When Ta3S2 (I4/mmm) is calculated with HSE06+D3(BJ) (remark: doubtful: this method may have relaxed the cell to another structure than the given one), the frequency of the lowest Γ-point optical mode (negative values denote imaginary frequencies) is 83.58 1/cm.